First-principles data

AlInS$_3$ (space group R3c, #161), ε_[0001] = -1.5%, uniaxial by PET-OMat-S (machine-learned potential) => mean κ$_{lat}$ (T = 300 K) 3.059 W m-1 K-1, κ$_{ph}$(300 K) perpendicular to the c axis 2.728 W m-1 K-1, lattice thermal conductivity parallel to c (300 K) 3.720 W m-1 K-1, average lattice thermal conductivity of the isotopically pure crystal at 300 K 3.064 W m-1 K-1
Al$_2$CuAgO$_4$ (space group P-6m2, #187), ε$_{biax}$ = +1% in the (0001) plane by PET-OMAD-S (machine-learned potential) => mean κ$_{lat}$ (T = 300 K) 28.36 W m-1 K-1, κ$_{ph}$(300 K) perpendicular to the c axis 31.93 W m-1 K-1, lattice thermal conductivity parallel to c (300 K) 21.22 W m-1 K-1, average lattice thermal conductivity of the isotopically pure crystal at 300 K 28.58 W m-1 K-1
MgCdHg3S5 (space group R3m) by GGA-PBEsol (remark: doubtful) => mean κ$_{lat}$ (T = 300 K) 1.995 W m-1 K-1, κ$_{ph}$(300 K) perpendicular to the c axis 2.435 W m-1 K-1, lattice thermal conductivity parallel to c (300 K) 1.115 W m-1 K-1, average lattice thermal conductivity of the isotopically pure crystal at 300 K 2.023 W m-1 K-1
Cd$_2$SrO$_3$ (space group P-3m1, #164) by PET-OMAD-S (machine-learned potential) => mean κ$_{lat}$ (T = 300 K) 3.869 W m-1 K-1, κ$_{ph}$(300 K) perpendicular to the c axis 3.958 W m-1 K-1, lattice thermal conductivity parallel to c (300 K) 3.690 W m-1 K-1, average lattice thermal conductivity of the isotopically pure crystal at 300 K 3.890 W m-1 K-1
TaCu$_3$Se$_2$Te$_2$ (space group Cmm2, #35) by PET-MAD-S 1.6 (machine-learned potential) => mean κ$_{lat}$ (T = 300 K) 4.693 W m-1 K-1, average lattice thermal conductivity of the isotopically pure crystal at 300 K 4.737 W m-1 K-1
magnesium telluride (space group P4$_2$/mnm, #136) by PET-MAD-S 1.6+D3(BJ) (machine-learned potential) => mean κ$_{lat}$ (T = 300 K) 5.208 W m-1 K-1, κ$_{ph}$(300 K) perpendicular to the c axis 4.619 W m-1 K-1, lattice thermal conductivity parallel to c (300 K) 6.385 W m-1 K-1, average lattice thermal conductivity of the isotopically pure crystal at 300 K 5.351 W m-1 K-1
GeSi3 (space group P-4m2), -0.75% biaxial strain in the (001) plane by r²SCAN (remark: doubtful: two programs disagree under PBEsol) => mean κ$_{lat}$ (T = 300 K) 90.45 W m-1 K-1, lattice thermal conductivity parallel to c (300 K) 80.89 W m-1 K-1, average lattice thermal conductivity of the isotopically pure crystal at 300 K 101.3 W m-1 K-1 [experiment: Si0.75Ge0.25 (alloy, amorphous): thermal conductivity 0.76 W/(m K) (298 K, cross-plane, sputtered film)]
Cu2O (space group Pn-3m), +3% biaxial strain in the (111) plane by PET-MAD-S 1.6 (machine-learned potential) => mean κ$_{lat}$ (T = 300 K) 4.345 W m-1 K-1, κ$_{ph}$(300 K) perpendicular to the c axis 4.973 W m-1 K-1, lattice thermal conductivity parallel to c (300 K) 3.090 W m-1 K-1, average lattice thermal conductivity of the isotopically pure crystal at 300 K 4.407 W m-1 K-1 [experiment: unstrained Cu2O (Pn-3m): thermal conductivity 0.0558 W/(cm K) (299.6 K, 99.96% pure, large single crystal), thermal conductivity 5.6 W/(m K) (single crystal, 300 K)]
GaHgSbTe (space group R3m, #160) by GGA-PBEsol (remark: doubtful: two programs disagree under PBEsol) => mean κ$_{lat}$ (T = 300 K) 2.556 W m-1 K-1, lattice thermal conductivity parallel to c (300 K) 2.044 W m-1 K-1, average lattice thermal conductivity of the isotopically pure crystal at 300 K 2.574 W m-1 K-1
Ruddlesden-Popper barium orthostannate (space group I4/mmm, #139) by GGA-PBEsol => mean κ$_{lat}$ (T = 300 K) 4.420 W m-1 K-1, κ$_{ph}$(300 K) perpendicular to the c axis 4.720 W m-1 K-1, lattice thermal conductivity parallel to c (300 K) 3.821 W m-1 K-1, average lattice thermal conductivity of the isotopically pure crystal at 300 K 4.438 W m-1 K-1
Zn$_2$MgS$_3$ (space group P3m1, #156), at 0.5 GPa by PET-OMAD-S (machine-learned potential) => mean κ$_{lat}$ (T = 300 K) 17.29 W m-1 K-1, κ$_{ph}$(300 K) perpendicular to the c axis 18.97 W m-1 K-1, lattice thermal conductivity parallel to c (300 K) 13.92 W m-1 K-1, average lattice thermal conductivity of the isotopically pure crystal at 300 K 18.05 W m-1 K-1
Al3GaN4 (space group P-43m) by PET-MAD-S 1.6 (machine-learned potential) => mean κ$_{lat}$ (T = 300 K) 120.1 W m-1 K-1, average lattice thermal conductivity of the isotopically pure crystal at 300 K 126.3 W m-1 K-1
ordered Mg$_{0.5}$Zn$_{0.5}$O (space group P-3m1, #164), ε_[0001] = +0.5%, uniaxial by PET-OMat-S (machine-learned potential) => mean κ$_{lat}$ (T = 300 K) 5.134 W m-1 K-1, κ$_{ph}$(300 K) perpendicular to the c axis 5.649 W m-1 K-1, lattice thermal conductivity parallel to c (300 K) 4.104 W m-1 K-1, average lattice thermal conductivity of the isotopically pure crystal at 300 K 5.212 W m-1 K-1
ordered Al$_{0.5}$Ga$_{0.5}$N (space group P-4m2, #115), 4/4 SL by r²SCAN => mean κ$_{lat}$ (T = 300 K) 104.0 W m-1 K-1, κ$_{ph}$(300 K) perpendicular to the c axis 126.6 W m-1 K-1, lattice thermal conductivity parallel to c (300 K) 58.84 W m-1 K-1, average lattice thermal conductivity of the isotopically pure crystal at 300 K 114.1 W m-1 K-1
B3 beryllium sulfide by r²SCAN => mean κ$_{lat}$ (T = 300 K) 149.3 W m-1 K-1, average lattice thermal conductivity of the isotopically pure crystal at 300 K 162.4 W m-1 K-1
MgCN2 (space group R-3m), +1% biaxial strain in the (11-20) plane by GGA-PBEsol (remark: doubtful: two programs disagree under PBEsol) => mean κ$_{lat}$ (T = 300 K) 22.53 W m-1 K-1, lattice thermal conductivity parallel to c (300 K) 27.18 W m-1 K-1, average lattice thermal conductivity of the isotopically pure crystal at 300 K 23.26 W m-1 K-1
ordered AlSb$_{0.5}$As$_{0.5}$ (space group P-4m2, #115) by PET-OMat-S+D3(BJ) (machine-learned potential) => mean κ$_{lat}$ (T = 300 K) 38.34 W m-1 K-1, κ$_{ph}$(300 K) perpendicular to the c axis 40.01 W m-1 K-1, lattice thermal conductivity parallel to c (300 K) 35.01 W m-1 K-1, average lattice thermal conductivity of the isotopically pure crystal at 300 K 38.92 W m-1 K-1
cubic rubidium zinc fluoride by GGA-PBEsol => mean κ$_{lat}$ (T = 300 K) 2.938 W m-1 K-1, average lattice thermal conductivity of the isotopically pure crystal at 300 K 2.952 W m-1 K-1
AlNaSe$_2$ (space group R-3m, #166) by r²SCAN => mean κ$_{lat}$ (T = 300 K) 3.666 W m-1 K-1, κ$_{ph}$(300 K) perpendicular to the c axis 4.336 W m-1 K-1, lattice thermal conductivity parallel to c (300 K) 2.327 W m-1 K-1, average lattice thermal conductivity of the isotopically pure crystal at 300 K 3.723 W m-1 K-1
Ni$_2$LuYSb$_2$ (space group P-4m2, #115), 2/2 SL by GGA-PBEsol => mean κ$_{lat}$ (T = 300 K) 6.409 W m-1 K-1, κ$_{ph}$(300 K) perpendicular to the c axis 6.937 W m-1 K-1, lattice thermal conductivity parallel to c (300 K) 5.353 W m-1 K-1, average lattice thermal conductivity of the isotopically pure crystal at 300 K 6.496 W m-1 K-1
MgZn2O3 (space group I4/mmm), at 6 GPa by PET-MAD-S 1.6 (machine-learned potential) => mean κ$_{lat}$ (T = 300 K) 18.97 W m-1 K-1, κ$_{ph}$(300 K) perpendicular to the c axis 20.62 W m-1 K-1, average lattice thermal conductivity of the isotopically pure crystal at 300 K 19.42 W m-1 K-1
Sr2SeTe (space group P4/mmm) by PET-OMAD-S (machine-learned potential) => mean κ$_{lat}$ (T = 300 K) 5.173 W m-1 K-1, κ$_{ph}$(300 K) perpendicular to the c axis 5.508 W m-1 K-1, lattice thermal conductivity parallel to c (300 K) 4.501 W m-1 K-1, average lattice thermal conductivity of the isotopically pure crystal at 300 K 5.266 W m-1 K-1
MgBe3Se4 (space group P-43m) by PET-OMAD-S (machine-learned potential) => mean κ$_{lat}$ (T = 300 K) 27.29 W m-1 K-1, average lattice thermal conductivity of the isotopically pure crystal at 300 K 32.20 W m-1 K-1
ordered Sc$_{0.75}$In$_{0.25}$N (space group Pmmn, #59) by PET-OMAD-S (machine-learned potential) => mean κ$_{lat}$ (T = 300 K) 11.04 W m-1 K-1, average lattice thermal conductivity of the isotopically pure crystal at 300 K 11.04 W m-1 K-1